Relaxed structures from a DFT study of interstitial H in amorphous In-Sn-Zn oxide (In:Sn:Zn = 1:1:1)

They can include metastable forms and reference structures, such as a clean host or a free molecule. Learned potentials proposed many of the starting structures, and made any amorphous part.

A periodic cell (HIn20O90Sn20Zn20, charge +1), relaxed in r2SCAN:
151
Lattice="12.3963 0 0 0 12.3963 0 0 0 12.3963" pbc="T T T"
O 11.408 1.201 0.006
O 2.788 4.791 0.034
O 7.332 1.327 0.105
Sn 5.552 8.738 0.248
O 1.676 2.351 0.39
O 0.456 7.383 0.505
O 7.586 9.653 0.487
O 11.872 4.951 0.617
O 9.376 6.357 0.588
O 6.712 4.341 0.67
O 5.11 10.585 0.675
O 4.399 1.823 0.782
Zn 10.049 4.324 0.918
In 7.869 11.697 0.987
O 12.119 10.225 1.132
Zn 6.134 2.596 1.226
Sn 1.183 4.151 1.341
O 3.038 11.917 1.342
In 2.432 7.657 1.388
O 9.586 2.409 1.503
Zn 11.216 6.885 1.596
In 7.538 5.841 1.682
Zn 1.397 10.967 1.656
O 9.94 11.902 1.719
O 4.581 7.78 1.79
O 9.881 8.469 1.919
In 11.286 1.347 2.203
In 2.817 1.405 2.26
O 1.821 5.877 2.346
O 0.871 0.299 2.611
O 12.295 3.166 2.587
O 2.649 3.416 2.637
O 2.232 9.375 2.594
In 4.562 11.097 2.636
O 6.551 12 2.567
In 10.667 10.248 2.743
O 8.992 4.792 2.866
O 7.032 7.46 2.852
Zn 8.457 2.943 3.023
O 6.444 2.737 3.19
O 4.983 5.366 3.52
H 0.015 5.994 3.456
O 11.541 6.428 3.464
Zn 8.631 8.278 3.531
Sn 5.179 7.426 3.664
O 4.28 0.579 3.764
Sn 2.965 5.03 3.818
Sn 6.491 0.871 4.106
O 4.762 9.573 4.083
O 9.005 10.097 4.061
O 8.489 1.416 4.228
O 11.214 0.903 4.286
O 3.208 7.185 4.31
O 11.938 10.532 4.316
Zn 0.325 3.197 4.445
In 10.063 5.457 4.625
Sn 2.575 9.109 4.594
Sn 0.601 12.291 4.577
O 1.264 4.895 4.929
In 5.743 3.956 4.986
O 2.271 11.064 4.965
O 8.909 7.114 5.065
O 1.448 1.682 5.157
O 10.676 3.532 5.157
O 3.661 3.679 5.255
O 0.816 8.441 5.42
Zn 3.551 1.555 5.483
O 5.596 7.29 5.613
O 6.883 11.765 5.556
Sn 9.889 1.595 5.695
O 5.657 1.88 5.679
Zn 0.672 6.546 5.8
Sn 8.71 10.557 5.947
O 7.268 4.975 5.982
In 5.502 10.159 6.114
Sn 12.073 9.887 6.264
Sn 7.428 7.075 6.442
O 7.349 9.179 6.351
O 3.622 9.246 6.509
O 0.192 11.834 6.519
O 11.392 5.893 6.57
O 9.46 12.213 6.707
Zn 2.629 4.513 6.794
O 8.31 2.188 6.925
O 10.236 9.525 6.878
Zn 11.645 3.801 6.96
Zn 2.59 10.932 7.058
O 2.917 0.53 7.162
O 11.238 1.826 7.172
O 2.064 6.5 7.198
In 6.599 0.957 7.341
In 0.89 1.375 7.321
In 4.144 7.164 7.313
O 4.474 5.016 7.495
O 1.149 3.522 7.591
In 8.252 4.107 7.631
O 0.977 9.762 7.848
O 8.628 6.399 7.917
O 5.452 11.459 7.855
O 6.181 7.478 8.086
O 10.216 4.179 8.259
Sn 10.537 6.197 8.396
O 5.13 2.091 8.451
O 11.37 7.994 8.75
In 9.615 0.168 8.817
In 1.257 7.782 8.767
O 8.506 10.499 8.831
In 3.86 0.462 9.06
Sn 5.118 4.03 9.12
O 7.492 0.535 9.236
O 0.73 0.584 9.229
O 3.369 7.751 9.202
O 7.128 4.238 9.321
O 2.885 10.959 9.332
Zn 1.326 4.226 9.393
Sn 9.998 9.322 9.386
O 11.125 11.02 9.482
In 6.595 10.933 9.582
Sn 0.825 10.988 9.593
O 3.234 4.076 9.935
Sn 6.636 7.338 10
O 10.076 1.705 10.051
Zn 10.655 3.647 10.139
O 1.272 6.095 10.087
O 10.827 5.698 10.276
O 5.314 5.859 10.33
O 8.555 7.993 10.267
Zn 3.471 9.353 10.278
O 0.173 3.203 10.522
O 1.1 9.174 10.463
O 5.737 9.155 10.504
O 5.237 12.207 10.639
Zn 6.44 1.387 10.679
O 2.856 1.324 10.766
In 3.284 6.227 10.816
O 5.44 3.054 10.983
Sn 0.729 1.403 11.156
Zn 7.294 4.175 11.268
Zn 12.277 6.028 11.444
O 10.45 9.263 11.466
O 0.677 11.759 11.511
O 9.193 3.676 11.586
O 9.084 12.015 11.588
Sn 3.514 2.996 11.747
Sn 9.34 1.674 11.941
O 3.564 8.123 11.915
Zn 0.028 8.976 12.016
In 11.009 11.435 12.148
O 6.874 7.243 12.17
Zn 4.194 12.26 12.231
Sn 8.904 8.221 12.383

A periodic cell (In20O90Sn20Zn20), relaxed in r2SCAN:
150
Lattice="12.3963 0 0 0 12.3963 0 0 0 12.3963" pbc="T T T"
O 11.406 1.179 0.014
O 2.779 4.772 0.018
O 7.331 1.312 0.109
Sn 8.924 8.147 0.052
Sn 5.565 8.781 0.209
O 1.681 2.321 0.384
O 9.107 6.227 0.478
O 0.594 7.389 0.521
O 7.586 9.621 0.455
O 6.614 4.316 0.651
O 11.893 5.026 0.719
O 5.136 10.626 0.659
O 4.389 1.797 0.763
Zn 9.995 4.452 0.891
In 7.865 11.66 0.982
O 12.114 10.201 1.133
Zn 6.123 2.559 1.222
Sn 1.216 4.11 1.33
O 3.027 11.903 1.329
In 2.542 7.68 1.385
O 9.606 2.448 1.494
In 7.417 5.804 1.702
Zn 1.382 10.962 1.651
O 9.936 11.88 1.725
O 4.628 7.837 1.789
O 9.834 8.419 1.913
Zn 12.012 6.657 2.052
In 11.274 1.347 2.201
In 2.812 1.391 2.258
O 1.831 5.88 2.321
O 0.864 0.299 2.598
O 12.338 3.137 2.58
O 2.7 3.418 2.606
O 2.251 9.391 2.588
In 4.556 11.098 2.624
O 6.551 11.994 2.561
In 10.64 10.181 2.722
O 8.932 4.798 2.878
O 7.027 7.444 2.877
Zn 8.466 2.938 3.017
O 6.443 2.728 3.181
O 4.986 5.385 3.508
Zn 8.685 8.193 3.53
O 4.274 0.579 3.748
Sn 5.184 7.449 3.675
Sn 2.968 5.025 3.814
O 11.59 6.598 3.831
O 8.975 10.058 4.048
Sn 6.491 0.861 4.1
O 4.761 9.592 4.086
O 8.488 1.407 4.217
O 11.21 0.935 4.285
O 3.202 7.205 4.26
O 11.899 10.563 4.294
Zn 0.292 3.224 4.452
In 10.054 5.487 4.585
Sn 2.577 9.131 4.594
Sn 0.587 12.305 4.564
O 2.261 11.091 4.946
In 5.742 3.944 4.969
O 1.323 4.838 4.979
O 8.85 7.099 5.117
O 1.437 1.69 5.15
O 10.654 3.547 5.154
O 3.682 3.667 5.236
O 0.833 8.498 5.418
Zn 3.536 1.578 5.479
Zn 0.482 6.565 5.478
O 6.876 11.758 5.542
O 5.563 7.33 5.63
Sn 9.877 1.608 5.696
O 5.654 1.865 5.666
Sn 8.703 10.551 5.925
O 7.192 4.984 6.031
In 5.495 10.163 6.121
Sn 12.054 9.903 6.24
O 7.337 9.198 6.413
Sn 7.387 7.083 6.48
O 3.605 9.278 6.507
O 0.176 11.848 6.505
Zn 2.522 4.579 6.747
O 11.411 5.872 6.651
O 9.427 12.221 6.708
O 8.289 2.213 6.901
O 10.227 9.536 6.85
Zn 11.618 3.828 6.97
Zn 2.55 10.946 7.045
O 1.989 6.562 7.085
O 2.896 0.535 7.158
O 11.22 1.84 7.174
In 6.598 0.968 7.334
In 0.871 1.381 7.319
In 4.08 7.161 7.291
O 4.382 5.025 7.497
O 1.119 3.51 7.612
In 8.232 4.12 7.641
O 0.942 9.778 7.844
O 5.444 11.481 7.848
O 8.598 6.394 7.953
O 6.134 7.465 8.101
O 10.184 4.168 8.298
O 5.11 2.098 8.42
Sn 10.516 6.191 8.429
In 1.206 7.756 8.695
In 9.611 0.147 8.826
O 11.324 8.001 8.767
O 8.508 10.505 8.863
In 3.856 0.46 9.043
Sn 5.082 4.036 9.096
O 7.49 0.547 9.229
O 0.69 0.568 9.226
O 3.314 7.743 9.18
O 7.095 4.232 9.323
O 2.865 10.959 9.33
Zn 1.296 4.217 9.402
Sn 9.966 9.305 9.454
O 11.104 11.003 9.53
In 6.586 10.941 9.569
Sn 0.806 10.965 9.6
O 3.203 4.056 9.93
Sn 6.607 7.334 10.013
O 10.092 1.677 10.066
O 1.238 6.091 10.079
Zn 10.641 3.632 10.152
Zn 3.449 9.341 10.247
O 10.823 5.694 10.315
O 5.266 5.846 10.296
O 8.531 7.986 10.297
O 1.066 9.141 10.451
O 5.709 9.181 10.461
O 0.16 3.208 10.573
O 5.23 12.218 10.623
O 2.838 1.309 10.748
Zn 6.445 1.39 10.679
In 3.251 6.228 10.792
O 5.418 3.035 10.954
Sn 0.715 1.384 11.149
Zn 7.28 4.192 11.273
Zn 12.268 6.043 11.479
O 10.447 9.222 11.506
O 0.677 11.743 11.518
O 9.172 3.658 11.574
O 9.079 12.007 11.595
Sn 3.512 2.979 11.725
O 3.586 8.132 11.892
Sn 9.341 1.669 11.957
Zn 0.015 8.938 12.031
O 6.764 7.237 12.13
In 11.002 11.415 12.153
Zn 4.184 12.264 12.216

A periodic cell (In20O90Sn20Zn20), relaxed in HSE06:
150
Lattice="12.3963 0 0 0 12.3963 0 0 0 12.3963" pbc="T T T"
O 11.417 1.181 0.012
O 2.782 4.746 0.007
O 7.353 1.31 0.096
Sn 8.9 8.169 0.07
Sn 5.55 8.782 0.21
O 1.687 2.31 0.37
O 7.568 9.642 0.448
O 9.102 6.256 0.484
O 0.618 7.39 0.524
O 4.386 1.794 0.748
O 6.638 4.32 0.653
O 11.928 5.01 0.717
O 5.108 10.606 0.674
Zn 10.006 4.465 0.87
In 7.896 11.665 0.994
O 12.116 10.214 1.14
Zn 6.124 2.562 1.212
Sn 1.242 4.084 1.319
In 2.554 7.674 1.39
O 3.037 11.898 1.36
O 9.625 2.436 1.488
In 7.434 5.805 1.7
Zn 1.39 10.949 1.716
O 9.947 11.886 1.738
O 4.627 7.844 1.794
O 9.776 8.469 1.92
Zn 12.097 6.603 2.07
In 11.291 1.353 2.202
In 2.825 1.383 2.255
O 1.853 5.859 2.308
O 0.872 0.307 2.615
O 12.364 3.13 2.57
O 2.709 3.405 2.606
O 2.23 9.357 2.602
In 4.586 11.114 2.634
O 6.567 12.017 2.55
In 10.634 10.187 2.729
O 8.94 4.795 2.861
O 7.006 7.417 2.885
Zn 8.483 2.929 3.007
O 6.457 2.721 3.181
O 4.969 5.385 3.522
Zn 8.645 8.219 3.542
O 4.291 0.584 3.742
Sn 5.171 7.443 3.678
Sn 2.97 5.01 3.813
O 11.596 6.583 3.831
Sn 6.508 0.864 4.103
O 4.759 9.599 4.077
O 8.972 10.078 4.054
O 8.493 1.413 4.232
O 11.211 0.956 4.288
O 3.202 7.212 4.252
O 11.895 10.584 4.287
Zn 0.292 3.221 4.447
In 10.049 5.492 4.557
Sn 2.58 9.132 4.597
Sn 0.58 12.317 4.571
O 2.243 11.083 4.94
In 5.745 3.935 4.954
O 1.337 4.841 4.972
O 10.638 3.568 5.147
O 8.825 7.074 5.103
O 1.436 1.686 5.157
O 3.694 3.675 5.237
O 0.834 8.514 5.407
Zn 3.538 1.58 5.48
Zn 0.481 6.572 5.485
O 6.875 11.755 5.527
O 5.565 7.35 5.63
Sn 9.874 1.617 5.707
O 5.667 1.864 5.658
Sn 8.71 10.565 5.922
O 7.151 4.988 6.047
In 5.507 10.158 6.106
Sn 12.061 9.914 6.224
O 7.349 9.207 6.405
Sn 7.381 7.086 6.479
O 3.618 9.289 6.491
O 0.184 11.848 6.501
O 11.43 5.883 6.685
O 9.401 12.233 6.734
Zn 2.519 4.593 6.751
O 10.239 9.558 6.801
O 8.278 2.226 6.89
Zn 11.611 3.846 6.971
Zn 2.544 10.948 7.037
O 11.242 1.864 7.133
O 2 6.589 7.086
O 2.891 0.541 7.165
In 6.595 0.979 7.334
In 0.871 1.388 7.321
In 4.087 7.167 7.303
O 4.367 5.039 7.529
O 1.125 3.512 7.614
In 8.215 4.126 7.632
O 0.922 9.771 7.843
O 5.447 11.477 7.825
O 8.596 6.393 7.936
O 6.142 7.478 8.105
O 10.157 4.178 8.285
O 5.106 2.094 8.424
Sn 10.501 6.192 8.429
In 1.205 7.755 8.696
O 11.283 8.004 8.776
In 9.573 0.097 8.866
O 8.503 10.481 8.914
In 3.845 0.459 9.04
Sn 5.083 4.031 9.098
O 7.468 0.521 9.219
O 0.677 0.558 9.216
O 3.311 7.744 9.18
O 7.085 4.207 9.313
O 2.841 10.965 9.327
Zn 1.305 4.208 9.41
Sn 9.957 9.292 9.51
In 6.557 10.934 9.544
O 11.091 10.982 9.532
Sn 0.786 10.963 9.585
O 3.218 4.061 9.937
Sn 6.592 7.361 10.019
O 10.055 1.655 10.061
Zn 10.637 3.609 10.123
O 1.263 6.095 10.077
O 10.857 5.675 10.289
O 5.28 5.858 10.288
O 8.519 7.975 10.318
Zn 3.403 9.337 10.254
O 1.054 9.148 10.444
O 5.707 9.19 10.465
O 0.157 3.18 10.553
O 5.21 12.208 10.612
O 2.822 1.327 10.722
Zn 6.434 1.374 10.681
In 3.267 6.222 10.784
O 5.414 3.031 10.953
Sn 0.718 1.375 11.136
Zn 7.292 4.185 11.268
Zn 12.288 6.029 11.474
O 10.436 9.214 11.532
O 0.661 11.746 11.493
O 9.188 3.648 11.575
O 9.109 12.01 11.622
Sn 3.513 2.967 11.711
O 3.589 8.114 11.896
Sn 9.357 1.668 11.961
Zn 0.02 8.942 12.048
O 6.749 7.26 12.13
In 11.021 11.427 12.178
Zn 4.193 12.249 12.232

A periodic cell (HIn20O90Sn20Zn20, charge +1), relaxed in r2SCAN:
151
Lattice="12.3963 0 0 0 12.3963 0 0 0 12.3963" pbc="T T T"
O 11.414 1.21 0.021
O 2.806 4.781 0.028
O 7.321 1.352 0.096
Sn 5.568 8.748 0.235
O 1.686 2.344 0.39
O 0.451 7.414 0.513
O 7.592 9.672 0.47
O 11.889 4.954 0.604
O 9.412 6.403 0.578
O 6.716 4.373 0.687
O 5.131 10.595 0.68
O 4.408 1.82 0.778
Zn 10.08 4.329 0.961
In 7.856 11.714 0.991
O 12.112 10.244 1.149
Zn 6.133 2.621 1.212
Sn 1.19 4.15 1.328
O 3.05 11.914 1.33
In 2.443 7.668 1.387
O 9.59 2.403 1.522
Zn 11.207 6.934 1.605
In 7.579 5.882 1.662
Zn 1.401 10.972 1.655
O 9.931 11.918 1.748
O 4.599 7.792 1.783
O 9.869 8.51 1.93
In 11.302 1.352 2.202
In 2.837 1.404 2.25
O 1.827 5.878 2.331
O 0.9 0.313 2.615
O 12.288 3.184 2.585
O 2.637 3.41 2.645
O 2.258 9.391 2.592
In 4.558 11.085 2.639
O 6.559 11.982 2.595
O 9.027 4.798 2.848
In 10.653 10.274 2.781
O 7.049 7.466 2.87
Zn 8.428 2.963 2.999
O 6.431 2.728 3.184
H 0.035 6.01 3.428
O 4.98 5.35 3.488
O 11.555 6.431 3.459
Zn 8.623 8.311 3.584
Sn 5.189 7.412 3.659
O 4.289 0.577 3.776
Sn 2.97 5.033 3.807
Sn 6.494 0.867 4.119
O 4.768 9.56 4.089
O 8.48 1.458 4.235
O 9.068 10.087 4.172
O 11.247 0.899 4.278
O 3.209 7.184 4.281
O 12 10.531 4.299
Zn 0.36 3.204 4.432
In 10.095 5.441 4.625
Sn 2.589 9.105 4.594
Sn 0.642 12.29 4.575
O 1.278 4.9 4.932
In 5.741 3.961 4.975
O 2.308 11.065 4.978
O 8.907 7.066 5.066
O 1.452 1.691 5.175
O 10.714 3.511 5.194
O 3.666 3.675 5.252
O 0.834 8.435 5.417
Zn 3.573 1.56 5.493
O 5.569 7.147 5.606
O 6.895 11.776 5.602
Sn 9.91 1.574 5.65
O 5.689 1.89 5.698
Zn 0.674 6.545 5.808
O 7.296 4.912 5.99
In 5.489 10.18 6.109
Sn 8.693 10.487 6.083
O 7.284 9.098 6.176
Sn 12.09 9.889 6.245
Sn 7.412 7.021 6.428
O 3.63 9.228 6.511
O 0.22 11.837 6.517
O 11.392 5.894 6.576
O 9.546 12.169 6.629
Zn 2.63 4.509 6.789
O 10.282 9.455 6.891
O 8.402 2.117 7.008
Zn 11.645 3.793 6.988
Zn 2.602 10.926 7.075
O 2.934 0.542 7.169
O 11.197 1.76 7.235
O 2.066 6.487 7.207
In 6.632 0.925 7.346
In 0.909 1.376 7.322
In 4.149 7.149 7.318
O 4.48 4.993 7.504
O 1.138 3.516 7.591
In 8.281 4.072 7.646
O 0.973 9.756 7.842
O 8.616 6.38 7.927
O 5.44 11.454 7.865
O 6.186 7.485 8.072
O 10.239 4.183 8.285
Sn 10.533 6.213 8.403
O 5.195 2.059 8.493
O 8.389 10.31 8.537
In 9.805 0.447 8.628
In 1.253 7.78 8.774
O 11.374 7.996 8.788
In 3.886 0.443 9.064
Sn 5.141 4.019 9.125
O 7.604 0.479 9.214
O 0.698 0.594 9.225
O 3.371 7.753 9.202
O 7.152 4.197 9.331
Sn 9.979 9.373 9.294
O 2.862 10.965 9.319
Zn 1.34 4.234 9.397
O 11.07 11.085 9.376
In 6.651 10.926 9.553
Sn 0.788 10.992 9.572
O 3.25 4.069 9.926
Sn 6.657 7.359 9.986
O 10.106 1.779 10.1
O 1.288 6.097 10.099
Zn 10.675 3.707 10.206
O 10.835 5.722 10.287
O 5.344 5.863 10.316
O 8.569 8.037 10.255
Zn 3.463 9.362 10.269
O 0.199 3.213 10.533
O 1.091 9.189 10.456
O 5.748 9.165 10.496
Zn 6.485 1.387 10.623
O 5.283 12.203 10.628
O 2.859 1.311 10.757
In 3.308 6.226 10.814
O 5.455 3.051 10.992
Sn 0.727 1.403 11.159
Zn 7.297 4.188 11.286
O 10.454 9.33 11.42
Zn 12.286 6.064 11.455
O 0.638 11.755 11.489
O 9.194 3.706 11.637
O 9.072 12.038 11.618
Sn 3.521 2.985 11.735
O 3.571 8.131 11.909
Sn 9.333 1.692 11.961
Zn 0.019 9.007 12.014
O 6.896 7.257 12.161
In 10.986 11.448 12.173
Zn 4.241 12.263 12.231
Sn 8.93 8.265 12.362

A periodic cell (HIn20O90Sn20Zn20, charge +1), relaxed in HSE06:
151
Lattice="12.3963 0 0 0 12.3963 0 0 0 12.3963" pbc="T T T"
O 11.429 1.206 0.002
O 2.8 4.774 0.021
Sn 8.897 8.228 0.01
O 7.365 1.324 0.087
Sn 5.547 8.737 0.254
O 1.69 2.352 0.374
O 0.475 7.39 0.503
O 7.602 9.662 0.512
O 11.907 4.949 0.618
O 9.373 6.373 0.593
O 6.746 4.344 0.666
O 5.116 10.572 0.69
O 4.407 1.825 0.765
Zn 10.077 4.32 0.898
In 7.913 11.699 0.999
O 12.14 10.243 1.133
Zn 6.149 2.598 1.212
Sn 1.211 4.141 1.333
In 2.446 7.648 1.399
O 3.066 11.913 1.369
O 9.617 2.4 1.493
Zn 11.243 6.894 1.6
In 7.558 5.835 1.687
Zn 1.422 10.957 1.717
O 9.969 11.904 1.733
O 4.59 7.794 1.799
O 9.899 8.47 1.929
In 11.312 1.353 2.203
In 2.84 1.403 2.252
O 1.861 5.859 2.33
O 0.893 0.309 2.625
O 12.328 3.16 2.573
O 2.666 3.407 2.637
O 2.221 9.343 2.606
In 4.609 11.117 2.643
O 6.58 12.031 2.553
In 10.681 10.245 2.741
O 9.003 4.791 2.862
O 7.033 7.435 2.86
Zn 8.487 2.934 3.015
O 6.47 2.733 3.187
O 4.983 5.372 3.53
H 0.015 5.96 3.467
O 11.554 6.408 3.464
Zn 8.63 8.277 3.535
Sn 5.184 7.425 3.666
O 4.308 0.588 3.755
Sn 2.979 5.023 3.812
O 9.008 10.103 4.042
Sn 6.519 0.877 4.108
O 4.773 9.586 4.072
O 8.506 1.42 4.239
O 11.228 0.926 4.287
O 3.223 7.195 4.301
O 11.943 10.558 4.306
Zn 0.338 3.196 4.436
In 10.068 5.458 4.613
Sn 2.593 9.113 4.594
Sn 0.607 12.306 4.582
O 1.284 4.905 4.914
In 5.757 3.949 4.964
O 2.264 11.058 4.958
O 10.672 3.548 5.15
O 8.896 7.09 5.061
O 1.46 1.681 5.16
O 3.684 3.698 5.256
O 0.83 8.461 5.405
Zn 3.566 1.557 5.479
O 6.894 11.762 5.53
O 5.61 7.322 5.614
Sn 9.897 1.601 5.705
O 5.678 1.882 5.669
Zn 0.686 6.56 5.798
Sn 8.732 10.57 5.919
O 7.229 4.985 6.003
In 5.529 10.153 6.097
Sn 12.091 9.9 6.245
O 7.378 9.194 6.348
Sn 7.43 7.085 6.445
O 3.646 9.259 6.493
O 0.212 11.836 6.512
O 11.408 5.905 6.583
O 9.435 12.224 6.727
Zn 2.637 4.531 6.794
O 10.258 9.551 6.809
O 8.306 2.204 6.906
Zn 11.646 3.817 6.956
Zn 2.596 10.937 7.048
O 11.27 1.847 7.132
O 2.924 0.54 7.166
O 2.077 6.534 7.195
In 6.607 0.968 7.337
In 0.901 1.385 7.319
In 4.159 7.177 7.326
O 4.462 5.038 7.532
O 1.161 3.529 7.589
In 8.24 4.112 7.621
O 0.967 9.757 7.844
O 5.47 11.457 7.827
O 8.629 6.403 7.905
O 6.196 7.499 8.094
O 10.196 4.189 8.237
Sn 10.53 6.2 8.383
O 5.136 2.09 8.453
O 11.333 8.002 8.75
In 1.265 7.786 8.768
In 9.587 0.109 8.852
O 8.517 10.475 8.896
In 3.856 0.469 9.057
Sn 5.125 4.028 9.123
O 7.481 0.51 9.223
O 0.729 0.579 9.215
O 3.374 7.758 9.204
O 7.125 4.215 9.31
O 2.873 10.969 9.325
Zn 1.342 4.223 9.399
Sn 9.999 9.306 9.454
O 11.125 10.996 9.484
In 6.575 10.929 9.553
Sn 0.817 10.991 9.573
O 3.255 4.084 9.94
O 10.055 1.675 10.04
Sn 6.63 7.367 10.01
Zn 10.659 3.622 10.101
O 1.303 6.105 10.085
O 10.873 5.678 10.236
O 5.336 5.874 10.323
O 8.553 7.977 10.297
Zn 3.437 9.353 10.285
O 1.1 9.185 10.45
O 0.178 3.18 10.499
O 5.748 9.168 10.513
O 5.226 12.201 10.624
O 2.849 1.347 10.739
Zn 6.439 1.375 10.676
In 3.306 6.224 10.809
O 5.442 3.052 10.98
Sn 0.743 1.4 11.141
Zn 7.319 4.169 11.261
Zn 12.299 6.017 11.436
O 10.449 9.254 11.497
O 0.673 11.767 11.482
O 9.22 3.66 11.576
O 9.125 12.016 11.616
Sn 3.521 2.991 11.734
Sn 9.366 1.669 11.939
O 3.575 8.109 11.924
Zn 0.049 8.988 12.024
O 6.864 7.269 12.178
In 11.041 11.452 12.17
Zn 4.223 12.249 12.246

A periodic cell (HIn20O90Sn20Zn20, charge +1), relaxed in r2SCAN:
151
Lattice="12.3963 0 0 0 12.3963 0 0 0 12.3963" pbc="T T T"
O 11.417 1.244 0.044
O 2.774 4.795 0.021
O 7.303 1.271 0.111
Sn 8.858 8.137 0.128
Sn 5.548 8.765 0.276
O 1.637 2.404 0.388
O 11.895 4.985 0.492
O 6.48 4.312 0.6
O 0.45 7.432 0.63
O 7.572 9.61 0.583
O 5.07 10.615 0.648
O 9.227 6.235 0.709
O 4.338 1.821 0.767
In 7.884 11.677 1.039
Zn 6.115 2.518 1.158
O 12.12 10.252 1.167
Sn 1.163 4.204 1.325
In 2.445 7.715 1.44
O 2.995 11.933 1.365
O 9.526 2.365 1.497
In 7.296 5.748 1.703
Zn 11.207 6.7 1.684
Zn 1.359 11.018 1.723
O 4.576 7.903 1.841
O 9.951 11.913 1.771
O 9.944 8.358 1.988
In 2.863 1.409 2.301
In 11.246 1.471 2.26
O 1.907 5.884 2.322
O 0.836 0.399 2.638
O 2.256 9.444 2.637
In 4.533 11.065 2.621
O 6.549 11.904 2.604
O 12.229 3.348 2.663
In 10.651 10.219 2.735
O 2.521 3.395 2.751
O 7.044 7.51 2.808
Zn 8.363 2.814 2.892
O 6.329 2.552 3.089
H 11.482 4.905 3.19
O 7.996 4.649 3.364
O 5.081 5.463 3.38
O 11.123 5.8 3.401
Zn 8.618 8.28 3.543
Sn 5.236 7.518 3.695
O 4.271 0.521 3.792
Sn 3.087 5.104 3.784
O 8.934 10.132 3.989
Sn 6.476 0.8 4.119
O 4.771 9.609 4.125
O 8.449 1.425 4.304
Zn 0.827 3.185 4.277
O 3.258 7.219 4.297
O 11.882 10.63 4.306
O 11.245 1.105 4.385
In 9.466 5.347 4.646
Sn 2.564 9.12 4.631
Sn 0.572 12.351 4.596
In 6.002 4.006 4.735
O 1.428 4.916 4.986
O 2.187 11.054 5.026
O 1.596 1.664 5.164
O 3.879 3.781 5.163
O 8.894 7.24 5.151
O 0.75 8.457 5.335
O 10.269 3.657 5.438
Zn 3.675 1.621 5.521
O 6.885 11.762 5.594
O 5.723 1.914 5.656
Zn 0.67 6.559 5.739
O 5.636 7.347 5.653
Sn 9.837 1.663 5.797
Sn 8.723 10.591 5.886
O 7.334 5.051 6.052
In 5.502 10.161 6.132
Sn 12.061 9.936 6.234
O 7.364 9.249 6.447
O 3.607 9.26 6.524
O 0.119 11.916 6.526
Sn 7.452 7.159 6.562
Zn 2.675 4.571 6.71
Zn 11.702 3.983 6.794
O 10.227 9.555 6.76
O 9.444 12.231 6.763
O 11.641 5.943 6.893
O 8.314 2.189 7.104
O 2.106 6.612 7.123
Zn 2.598 10.938 7.085
O 2.93 0.521 7.178
O 11.306 1.999 7.249
In 0.951 1.396 7.323
In 4.157 7.204 7.341
In 6.579 0.975 7.353
O 1.219 3.528 7.514
O 4.407 5.079 7.537
In 8.312 4.154 7.694
O 0.953 9.792 7.821
O 5.39 11.441 7.855
O 8.708 6.431 7.981
O 6.187 7.5 8.166
O 5.051 2.078 8.378
O 10.262 4.236 8.413
Sn 10.593 6.2 8.59
In 1.239 7.79 8.681
O 11.34 8.058 8.759
In 9.45 12.28 8.912
O 8.458 10.347 8.98
In 3.837 0.442 9.076
Sn 5.063 3.997 9.062
O 0.675 0.562 9.227
Zn 11.058 2.699 9.189
O 3.34 7.772 9.23
O 7.4 0.428 9.252
Zn 1.344 4.215 9.32
O 7.036 4.324 9.265
O 2.827 10.947 9.37
Sn 9.959 9.21 9.606
In 6.482 10.844 9.571
O 11.079 10.915 9.578
Sn 0.765 10.968 9.598
O 3.206 4.055 9.935
O 1.257 6.079 9.991
O 10.102 1.383 10.081
Sn 6.601 7.277 10.086
O 0.166 3.098 10.353
O 5.267 5.816 10.376
O 8.514 7.902 10.415
Zn 3.324 9.34 10.362
O 1.051 9.14 10.473
O 10.757 6.101 10.569
O 5.721 9.103 10.559
O 5.169 12.159 10.639
Zn 6.423 1.288 10.726
O 2.827 1.294 10.793
In 3.263 6.235 10.806
O 5.391 2.954 10.903
Sn 0.735 1.376 11.189
Zn 7.1 4.127 11.224
O 8.949 3.534 11.329
Zn 0.076 6.206 11.469
O 0.654 11.743 11.526
O 10.401 9.215 11.628
Sn 3.489 2.998 11.731
O 9.066 11.995 11.655
Zn 10.123 4.852 11.935
Sn 9.336 1.693 11.964
O 3.517 8.109 11.953
Zn 0.006 8.992 12.072
O 6.795 7.203 12.248
In 11.001 11.478 12.207
Zn 4.108 12.25 12.217
